First-principles data

W at the Σ7 (321)[1̄11] symmetric tilt grain boundary in bcc Mo, substituting for Mo 2.0 Å from the boundary plane, one solute atom per 0.93 nm² by r2SCAN (remark: this method missed its lab check) → energy change on moving the solute from a substitutional site in bulk Mo to the segregation site 0.06 eV